DFT results

ordered YAl0.5In0.5Br4 (space group P-1, No. 2), constrained to the Y2AlInI8 lattice
functional: rVV10
remark: without LO-TO splitting
highest-frequency Γ mode without LO–TO splitting: 197 cm^-1